First-principles data

AlRe (P4/nmm, tetragonal)
functional: r2SCAN meta-GGA
formation energy: -0.36 eV per atom

CaScPt (I4/mmm)
functional: r2SCAN meta-GGA
formation energy: -0.88 eV per atom

AuLi<sub>2</sub>Na (Fm-3m, cubic)
functional: DFT-LDA
formation energy: -0.30 eV per atom

Si<sub>4</sub>Ta<sub>4</sub>Zr (P2<sub>1</sub>, monoclinic), NM calculation
functional: r2SCAN+rVV10
formation energy: -0.70 eV per atom